formula  symmetry  system  theory  calculated electronic band gap [eV]
ScHfAg  -  slab model of the (001) surface, thickness ≈ 12 Å, indexed as {001} in the underlying tetragonal cell, Y substituted for the outermost Sc  HSE  0.00
SrFe2NAs  Cmcm  (100) surface, 3.9 Å film  PBEsol+DMFT  0.00